Simulation summary

| Formula | Space group | Case | Functional | Minimum optical phonon frequency ω_min at the Γ point (imaginary modes negative) [cm⁻¹] |
|---|---|---|---|---|
| RhRuP | F-43m | - | DFT-HSE06 | 220.2 |
| MnNb5 | Cmmm | - | DFT-HSE06 | 120.5 |
| Li3NbO4 | I4/mmm | -1.5% biaxial strain in the (110) plane | DFT-PBEsol | -79.09 |
| InAuNiPd | Pmmm | - | DFT-PBEsol | 91.43 |